Computed values

initially clean TiO$_2$-terminated tetragonal SrTiO$_3$(001) slab with 7.4 HCl per square nanometre adsorbed, 1.21 nm² cell
functional: r2SCAN+rVV10
remark: a rebuilt layer, which a real surface needn't reach
mean Bader charge (added H bonded to 1 O): 0.60 e
mean H-O bond length (added H bonded to 1 O): 0.972 Å